Calculated properties

r²SCAN run on Ti2FeIr in Fm-3m, (110) surface, 4.3 Å film (remark: doubtful) finished: theoretical energy band gap = 0.0 eV
HSE run on MgNb2S4 in Pnnm finished: theoretical energy band gap = 0.9 eV
HSE run on AgAuBaGe2 (100) in I-4m2, 4.6 Å film finished: theoretical energy band gap = 0.0 eV
HSE run on Ge2LuMn2 in I4/mmm finished: theoretical energy band gap = 0.0 eV